* RuKO3 in #166, (10-11) facet, 17.9 Å thick: mBEEF density of states within about 0.2 eV of the Fermi level 0.443 states/eV per atom
* ZnAgMg2Ba in #107, (100) facet, 4.6 Å thick: GGA-PBEsol (remark: doubtful) density of states within about 0.2 eV of the Fermi level 0.627 states/eV per atom